Computed values

Within r²SCAN, the face-centred cubic Ir(111) / B / face-centred cubic Ir(111) stack with B at 12.1 × 10¹⁴ cm⁻² (stack order from bottom to top, close-packed directions parallel, twin-related electrodes) (remark: this method missed its lab check; an idealized interface) is found to have a W_sep,min of 4.54 J/m^2. Interstitial W in GeSi3 in P-4m2 (an ordered alloy) was studied in DD-RSH-CAM, where its nearest-neighbor W-Si distance (charge state +1) equals 2.43 Å and its nearest-neighbor W-Si distance (charge state 0) equals 2.42 Å. Within ωB97M-V without VV10//ωB97X-D3(BJ), gaseous AlMe2(CF3) (name: dimethyl(trifluoromethyl)aluminium) (remark: not checked against measurements) is found to have an isotropic static electronic polarizability of 9.92 Å^3. The reaction HfCp2Cl2 → Hf(C5H5)2Cl* + Cl* (HfCp2Cl2 = dichlorobis(cyclopentadienyl)hafnium) on bare TiN(100) (1.16 nm² cell) was studied in r2SCAN+rVV10 (remark: not checked against measurements), where its ΔE_rxn (separated reactants → adsorbed products) equals -1.08 eV. FE HfO2(111) (Pca2_1) between (111)-oriented copper plates with no voltage across them (6 cation planes thick, fcc Cu strained to fit the film, abrupt single-domain model, polarization counted from cubic fluorite, at the interface that the polarization points away from) was studied in r2SCAN+rVV10 (remark: not checked against measurements; the electrode is strained by up to 6.2%; an electrode reconstructed), where its areal number density of film O to electrode Cu contacts equals 11.1 per nm², its minimum distance between O in the film and Cu in the electrode equals 2.01 Å, its average O(film)–Cu(electrode) bond length equals 2.07 Å, its areal number density of film Hf to electrode Cu contacts equals 26.7 per nm², its minimum distance between Hf in the film and Cu in the electrode equals 2.99 Å and its average Hf(film)–Cu(electrode) bond length equals 3.32 Å. Within DD-r2SCAN, the rhodium interstitial in monoclinic hafnium(IV) oxide in P2_1/c (spin magnetic moments of 1 and 0 μB in charge states +4 and +3, respectively) (remark: an unsure charge correction; the host also self-traps holes; such barriers missed their lab check, and real ones can be far lower) is found to have an Eb,p (classical, CC diagram, q = +3 before capture) of 0.02 eV and a nonradiative hole capture barrier in the Marcus approximation, charge state +3 before capture of 0.02 eV. NH3 on 1 ML H-capped Si(110) (one H atop each top Si) (non-dissociative adsorption, θ = 0.80 nm⁻²) was studied in ωB97M-V//r2SCAN+rVV10 (remark: not checked against measurements), where its binding energy to the surface (negative if bound) equals -0.18 eV. Within r2SCAN with half a core hole, an O atom (of a hydroxyl; neighbours In at 2.15 Å (which has 5 O), In at 2.20 Å (6 O), Zn at 2.27 Å (5 O); H at 0.973 Å; 0.97 Å from the defect) at interstitial H (charge +1; as a hydroxyl; nearest metals Zn at 2.3 Å, In at 2.4 Å, In at 2.5 Å, Zn at 2.6 Å and In at 3.0 Å) in In-Ga-Zn oxide (amorphous, 5:1:6 metal atomic ratio) (1 eV broadening applied, energy calibrant: measured ZnO peak) (remark: not checked against measurements; a learned potential made the glass) is found to have an oxygen K-edge photoabsorption cross section at peak 1 of 2 of 1.14 Mb and an O K-edge XAS peak cross-section (peak 2 of 2) of 1.25 Mb.